crystal; space group; method; ΔEf [eV/atom]
Ta7(P2O7)8; P-1; r2SCAN meta-GGA; -2.49
La4FeSn8; Pmm2; r2SCAN meta-GGA; -0.63
HfAgAuZn; F-43m; r2SCAN meta-GGA; -0.24
AgCoPaO4; Imma; r²SCAN+U; -2.28
RhIrSn4; P4/mmm; r2SCAN meta-GGA; -0.35
Cs6O2BrCl; R3; r²SCAN+rVV10; -1.55
MgCo4P12O36; P1; r²SCAN+U; -2.21
Zr2Pt3Ga5; Cmc21; r2SCAN meta-GGA; -0.85